| Formula | Symmetry | Case | Theory | Remark | Result | observed |
|---|---|---|---|---|---|---|
| NbTaHfC₃ | I4mm | - | PBEsol | - | volume 11.3 Å³/atom | - |
| Zn2SSe | R3m | (11-20) surface, 5.9 Å film | WC | - | ionization potential 5.91 eV | - |
| MoO₃-II | P2₁/m | freestanding sheet, 1-layer-thick film | vdW-DF-cx | - | ionization potential 8.36 eV | MoO3 (Pnma): ionisation energy 9.5 eV |
| (11-20) Al₂SrSi₂ surface | P-3m1 | film thickness 8.4 Å | PBE | doubtful: it includes the strain energy of another functional's geometry | surface energy σ 0.77 J/m2 | - |
| In₂SeS | P-6m2 | Si at the In position (next to 1 In and 3 Se), 25% Si doping, +0.8% biaxial strain in the (0001) plane | PBE+D3(BJ) | doubtful | total spin moment m_s of the cell 0.266 μ_B; largest on-site spin moment 0.059 μ_B | - |
| (110) CsCl-type MnV surface | - | film thickness 15.9 Å | PBEsol | doubtful | electron work function 4.85 eV | - |
| ZrHfO₄ | P-4m2 | - | r²SCAN+rVV10 | - | theoretical widest gap in the density of states around E_F 4.792 eV; theoretical energy gap between occupied and unoccupied states 4.792 eV | - |
| (11-20) SnGeSTe surface | R3m | film thickness 8.2 Å | PBEsol | - | ionization potential 4.71 eV | - |
| H₂ZnO₂ | P-3m1 | freestanding sheet, layer count 4 | r²SCAN+D3(BJ) | - | ionization potential 3.95 eV | - |
| Na2PtO2 | Immm | neutral Na-on-Pt antisite, under -1.2% of biaxial strain in the (001) plane, 35-atom cell | PBE | - | total spin moment m_s of the cell 0.995 μ_B; largest on-site spin moment 0.190 μ_B | - |
| Al₆GaP₇ | Cm | neutral Al vacancy (site 5 of 6), vs. pure elements, 42 atoms/cell | LDA | doubtful: it includes the strain energy of another functional's geometry | formation energy 5.35 eV | - |
| SiO₂ | - | slab cut parallel to the (100) plane, thickness ≈ 8 Å, Se substituted for the outermost O | r²SCAN | - | DOS within ~0.2 eV of E_F 0.077 states/eV per atom | - |
| NaK₂Cl₃ | P-3m1 | Rb at the K position, 1 out of 8 | SevenNet-l3i5+D3(BJ) (machine-learned potential) | - | substitutional energy 0.13 eV | - |
| CoMg₂ | P6₂22 | - | EAM (force field) | doubtful: it relaxed to a cell whose proportions differ from the given one's by over 8% | arithmetic mean of the Voigt and Reuss shear moduli 19.55 GPa; Hill-averaged Young's modulus 53.39 GPa; elastic modulus C11 96.04 GPa; elastic modulus C12 50.72 GPa; elastic modulus C13 52.14 GPa; elastic modulus C33 95.11 GPa | - |
| (101) AuNa₂ surface | I4/mcm | film thickness 11.2 Å | r²SCAN+D3(BJ) | doubtful | DOS within ~0.2 eV of E_F 0.320 states/eV per atom | - |
| (010) NbTaP₂ surface | Imm2 | film thickness 8.4 Å | r²SCAN | - | mean nearest-neighbour distance 2.460 angstrom; distance between the top and bottom atomic planes of the slab 6.695 angstrom; shortest interatomic distance 2.359 angstrom | - |
| V3S4 | P63/m | - | vdW-DF | - | DOS within ~0.4 eV of E_F 0.584 states/eV per atom | - |
| (100) AgYTe₂ surface | P-42₁m | film thickness 13.8 Å | LDA | - | electron affinity χ 4.60 eV | - |
| (010) CsI₃ surface | Pnma | film thickness 17.0 Å | LDA | - | ionization potential 5.83 eV | - |
| SnSi₅ | P-3m1 | - | PW91 | - | DOS within ~0.4 eV of E_F 0.098 states/eV per atom | - |
| (10-10) SnPbS₂ surface | R-3m | film thickness 8.3 Å | LAK | doubtful: it includes the strain energy of another functional's geometry | surface energy σ 0.25 J/m2 | - |
| (100) NiPdSi₂ surface | P2₁ | film thickness 9.0 Å | PBEsol | - | electron work function 4.97 eV | - |
| SnSi₃O₈ | C2/m | neutral Si vacancy (site 2 of 2), periodic cell with 48 atoms | PBEsol | doubtful: the moment doesn't fit the electron count, so bands are partly filled on this k-mesh | total spin moment m_s of the cell 3.611 μ_B; largest on-site spin moment 0.314 μ_B | - |
| (001) Sn₂Ni₃Sb₂ surface | C2/m | film thickness 10.1 Å | r²SCAN | - | theoretical band-gap energy 0.00 eV | - |
| (11-20) AlCoO₃ surface | R-3 | film thickness 7.2 Å | PBE+U | - | ionization potential 6.25 eV | - |
| TiAs | P6₃/mmc | Sn at the As position (site 2 of 2), 1 out of 16 | MACE-MPA-0 (machine-learned potential) | - | substitutional energy 1.32 eV | - |
| Al₃InO₆ | R3 | Mg at the In position, 1 out of 4 | PBE | doubtful: the moment doesn't fit the electron count, so bands are partly filled on this k-mesh | total spin moment m_s of the cell 0.897 μ_B; largest on-site spin moment 0.041 μ_B | - |
| (10-10) SnGe surface | P6₃mc | H-capped slab of thickness 7.5 Å | LDA | - | electron affinity χ 3.92 eV | - |
| PtNiGeSi | Pmc21 | - | PET-OMat-S (machine-learned potential) | without LO-TO splitting | highest-frequency Γ mode without LO–TO splitting 370 cm⁻¹ | - |
| Y₂Se₃ | - | neutral Se vacancy (6-fold site) in a sheet, supercell of 35 atoms, under yttrium-rich conditions | PBE | - | formation energy 1.17 eV | - |
| MoWSe₄ | P-6m2 | neutral Se on the W site, vs. pure elements, 24 atoms/cell | rev-vdW-DF2 | doubtful: it includes the strain energy of another functional's geometry | formation energy 4.90 eV | - |
| MoNbS₂Se₂ | Pm | - | r²SCAN+D3(BJ) | - | D_calc 5.688 g/cc; mean nearest-neighbour distance 2.459 angstrom; length of lattice vector a 5.757 angstrom; b-axis lattice constant 3.326 angstrom; c lattice constant 12.53 angstrom; β (conventional cell) 90.53 deg | - |